crystal & case & functional & remark & result \\
\hline
the reaction Ru(CO)2* → Ru(CO)* + CO* on Ru(0001) precovered with 11.8 O per nm² & 1.02 nm² cell & r2SCAN+rVV10//rev-vdW-DF2 & the same calculation in rev-vdW-DF2 missed its lab check on clean surfaces' barriers; the barrier may be too high, as the path starts above the reactants' lowest state; the saddle has no imaginary mode on a rigid slab; the barrier may be too low, as DFT didn't follow the whole path & activation barrier from the adsorbed reactant 0.79 eV; reverse activation barrier from the separately adsorbed products 0.81 eV; energy of the transition state less that on the clean surface, both relative to the gas 1.70 eV \\
CH3C(CH3)N(a) → CH3C(CH2)N(a) + H(a) on the Mo(111) facet & - & rev-vdW-DF2 & this method missed its lab check & activation barrier from the adsorbed reactant 0.44 eV \\